Computed values

bare Mo(110) slab, reaction C5H9O* → C4H9* + CO* at a full inhibitor layer of pivalic acid (bound by tBuCOOH → C5H9O* + O* + ½ H2; 2.6 per nm²), simulation cell cross-section 1.54 nm² by r2SCAN+rVV10 => Bader charge of the reacting Mo atom at the transition state 0.41 e
bare W(110) slab, reaction SiMe2(nBu)(NMe2) → C8H20NSi* + H* (by C-H scission; SiMe2(nBu)(NMe2) = butyl(dimethylamino)dimethylsilane), simulation cell cross-section 1.13 nm² by optB88-vdW//r2SCAN+rVV10 (remark: r2SCAN+rVV10 missed its lab check on barriers; crowded by its periodic images) => E$_{TS}$ − E$_{IS}$, with the adsorbed state as initial state (IS) 0.41 eV, E$_{TS}$ relative to the separated reactants -1.08 eV
otherwise H-covered Si(001)-2×1 with rebonded SB steps, reaction Ge2H6(g) → GeH3* + GeH3* (dissociative adsorption; GeH3 goes to the Ge atom and GeH3 to the Si atom) at two neighbouring rebonded atoms at a step's foot (bare Si and bare Ge), 4.73 nm² cell by transition-state theory on rev-vdW-DF2//r2SCAN+rVV10 (remark: r2SCAN+rVV10 missed its lab check on barriers) => log₁₀ of the first-order rate constant for reaction from the adsorbed state, in s⁻¹, at 800 °C 9.9, log₁₀ of the first-order rate constant for reaction from the adsorbed state, in s⁻¹, at 1000 °C 10.3
intermediate in the aqueous cleavage of the Si-C bond of SiF3-CH(SiH3)2 (a cluster model of SiC or SiCO) by HF, 3 further explicit waters, etchant at 1 mol/L, associative path; at this point: adduct by ωB97M-V/SMD//B3LYP-D4 => Si-C Wiberg bond order (bond to the leaving group) 0.74, partial charge on the central Si from IAO population analysis 1.96 e, IAO partial charge of the leaving carbon atom -1.31 e
wurtzite gallium nitride, scandium–hydrogen defect pair ($\mathrm{Sc_{Ga}}$–$\mathrm{H_{i}}$), overall spin moment 1 μB when the defect charge is 0, 0 μB when it is -1 by HISS (remark: one charge is never the lowest (negative U); the pair isn't bound at some charges; such values missed their lab check) => Franck–Condon shift d$_{FC}$ in charge state 0, from the geometry of charge state -1 0.95 eV, dimensionless Huang–Rhys coupling constant S for the defect relaxing in charge state 0 from its charge -1 geometry 21, effective mode energy in charge state 0, one-dimensional 0/-1 configuration coordinate 43 meV, Franck–Condon shift d$_{FC}$ in charge state -1, from the geometry of charge state 0 1.24 eV, dimensionless Huang–Rhys coupling constant S for the defect relaxing in charge state -1 from its charge 0 geometry 24, effective mode energy in charge state -1, one-dimensional 0/-1 configuration coordinate 49 meV
gaseous SnH3F⁺, doublet, rearranged, cation of: fluorotrihydridotin by ωB97X-D3(BJ) => zero-point vibrational energy 0.626 eV, lowest harmonic frequency 158 cm^-1, highest harmonic vibrational frequency 3928 cm^-1
elementary step SiH$_4$* → SiH$_3$* + H* on the Si termination of C54-TiSi$_2$(111) at 8.8 nm⁻² Si precoverage, cell cross-section 1.36 nm^2 by r2SCAN+rVV10//rev-vdW-DF2 (remark: the same calculation in rev-vdW-DF2 missed its lab check on clean surfaces' barriers) => E$_{TS}$ − E$_{IS}$, with the adsorbed reactant as initial state 0.91 eV, E$_{TS}$ − E(separately adsorbed products) 1.65 eV, transition-state energy relative to the gas-phase reactant 0.70 eV
hydroxylated m-HfO$_2$($\bar{1}$11) with 2.3 terminal and 2.3 bridging OH groups per nm², band of the torsion of OH bonded to Hf (mixed with the Hf-O stretch of OH bonded to Hf; one mode per cell) at the reacting site before the step O-H* + SiMe3(NMe2) → O-SiMe3* + HNMe2, supercell cross-section 1.3 nm² by DFT-PBEsol (remark: not checked against measurements; rough, from few k-points) => integrated IR absorption intensity per cell, summed over both in-plane polarisations 41 km/mol
molybdenum disilicide (MoSi$_2$) (I4/mmm), C11b phase, tensile loading in the [001] direction at a fixed hydrostatic pressure of −2 GPa, remaining stresses relaxed, stress and strain measured from the hydrostatically loaded crystal by DFT (r2SCAN) => σ$_{true}$ (tension, ε = 1%) 4.73 GPa, σ$_{true}$ (tension, ε = 2.5%) 11.1 GPa, σ$_{true}$ (tension, ε = 5%) 19.9 GPa, σ$_{true}$ (tension, ε = 7.5%) 26.4 GPa
reaction [Bi(OH)(H2O)5]²⁺ ⇌ [Bi(OH)2(H2O)4]⁺ + H⁺ in aqueous solution by ωB97M-V/SMD//B3LYP-D4 with no outer waters and a literature proton hydration energy (remark: this method missed its lab check; the method's mean absolute error on like measurements is 4.1 log units) => −log K$_a$ at 25 °C 0.5, standard-state reaction Gibbs free energy (25 °C) 2.9 kJ/mol
Si(100)-(2×1):F with one F per dimer atom, etch step (*Si)2(*SiF)Si• + CF3I(g) → (*Si)2(*SiF)SiI + CF3(g) (the dangling bond taking I from CF3I), supercell cross-section 1.18 nm² by r2SCAN+rVV10 => ΔE$_{ZPE}$ (separated reactants → separated products) -0.02 eV
reaction Ti(N(CH3)2)* + H* → Ti* + HN(CH3)2* on Si-terminated TiSi(210) (axes b < c < a) by RPBE//rev-vdW-DF2 (remark: the saddle is only one stage's, and another may be higher; DFT didn't follow the whole path) => E$_a$ relative to separately adsorbed reactants 1.47 eV
CoSi$_2$(111) (bare, Si-Co-Si termination), surface Si atom (bonded to 4 Co and 2 Si, and to O of the adsorbate; 3.1 Å below the adsorbate-free surface's top heavy atom) beside reacted O3 (split into 2 × O (on Si) and O (on Co and Si)), adsorbed at an areal density of 0.91/nm² by RPBE ΔSCF on r2SCAN+rVV10 geometries (remark: its lab check passed, but had no case like this; other products may be lower) => Si 2p3/2 binding energy (referenced to the Fermi level, calibrated to one measured line) 100.12 eV, ΔBE(Si 2p3/2) vs. the substrate peak 0.63 eV
gaseous RuMe(CO)⁻, triplet, anion of: carbonyl(methyl)ruthenium by ωB97X-D3(BJ) (remark: a ground state's spin is unsure) => minimum Ru–C distance between central atom and ligand 1.827 Å, longest center-to-ligand Ru–C distance 2.208 Å, θ_C-Ru-C 178 °
gas-phase reaction GaCl(OiPr)2 → Ga(OiPr)2 + Cl by ωB97M(2)//PBE0-D3(BJ) (remark: not checked against measurements) => bond dissociation energy at 298 K (as an enthalpy) 426.2 kJ/mol
gaseous C15H30N3O6Sb (SMILES CCN(CC)C(=O)[O][Sb]([O]C(=O)N(CC)CC)[O]C(=O)N(CC)CC), from the crystal with space group R-3, 2 formula units per primitive cell by rev-vdW-DF2 => dipole moment magnitude 4.23 D, mean Sb–O bond distance 2.108 Å
gas-phase dissociative ionization e⁻ + TeMe(SH) → Te(SH) + CH3⁺ + 2 e⁻ by ωB97M-V//ωB97X-D3(BJ) (remark: not checked against measurements) => thermodynamic threshold (T = 0 K) 11.91 eV
surface-fluorinated α-Al$_2$O$_3$(0001) bearing 15.3 bridge-bonded F per nm², N atom (in NH; bonded to H, and to F and 2 Al of the surface) of reacted NH (turned into FHN (with F from the slab, on Al)), adsorbed at an areal density of 0.73/nm² by r2SCAN+rVV10 (remark: other products may be lower) => nitrogen–hydrogen bond length 1.02 Å, N–F(surf) bond length 1.42 Å, d$_{min}$(N_ads–Al_surf) 1.89 Å, length of the longest bond from nitrogen to surface aluminum 1.98 Å, height above the topmost non-hydrogen atom of the adsorbate-free surface 0.2 Å
In interstitial in amorphous SiBCN with an H content of 8%, charge state +1, E$_F$ at midgap, averaged over the lowest-energy site of each cell by r2SCAN+rVV10 on r2SCAN geometries (remark: not checked against measurements; the glass is a bond-switching model; the guest binds to a flaw of the glass in some cells; the glass settled further in some cells) => incorporation energy with respect to bulk In 0.28 eV, formation energy with μ_In set to the energy of an isolated In atom -2.36 eV
amorphous In-Zn-O with In:Zn = 1:3, Zn atom (bonded to 4 O; 3.46 Å from the defect) at interstitial H (charge -1; as a hydroxyl; nearest metals Zn at 2.4 Å, Zn at 2.4 Å, In at 2.5 Å, In at 2.6 Å and Zn at 3.4 Å) by DFT (r2SCAN) (remark: such values missed their lab check; a learned potential made the glass; it may ionize in a larger cell; metals trap two of the electrons, and in HSE06 such forms are almost never as stable as charge +1) => nuclear quadrupole coupling constant C_Q of ⁶⁷Zn 26.9 MHz, quadrupolar asymmetry parameter η$_Q$ 0.47
gas-phase reaction SiCl3F → SiCl2F + Cl by a collision-limit estimate on ωB97M-V//PBE0-D3(BJ) with Lindemann falloff (remark: not checked against measurements) => log10 of the upper-bound first-order rate constant (s⁻¹) at 300 °C under 100 Pa of N$_2$ -26.5
gas-phase dissociation [(GaBr3)2]⁻ (rearranged) → GaBr3⁻ + GaBr3 by ωB97M-V//ωB97X-D3(BJ) (remark: not checked against measurements) => ΔE$_{diss}$(0 K) 1.29 eV
amorphous In-Ga-Zn oxide (In:Ga:Zn = 1:1:4), Zn atom (bonded to 4 O; 3.87 Å from the defect) (the lower in shift of 2 such) at an O vacancy holding two H (charge 0; as two H on metals; the missing O was bonded to 1 Ga and 2 Zn; nearest metals Zn at 1.8 Å, Zn at 1.9 Å, Ga at 2.4 Å, Zn at 3.3 Å and Ga at 3.3 Å) by DFT (r2SCAN) (remark: not checked against measurements; a learned potential made the glass; with the core hole its sign may differ) => initial-state Zn 1s core-level binding energy shift relative to the Zn average in the defect-free film -0.41 eV, initial-state Zn 1s core-level shift (CLS) from the same atom's binding energy in the pristine structure 0.00 eV
IrAl intermetallic (Pm$\bar{3}$m), suspended (110)-oriented film, 1.91 nm in thickness,, 9 ML, T = 300 K, I ∥ [1$\bar{1}$0] by RPBE on rescaled r2SCAN geometries (remark: not checked against measurements) => ballistic Landauer conductance per unit width at μ − E$_F$ = -0.2 eV 7.35 G₀/nm, ballistic Landauer conductance per unit width at μ − E$_F$ = -0.1 eV 7.02 G₀/nm, ballistic Landauer conductance per unit width at μ − E$_F$ = +0.1 eV 7.07 G₀/nm, ballistic Landauer conductance per unit width at μ − E$_F$ = +0.2 eV 7.71 G₀/nm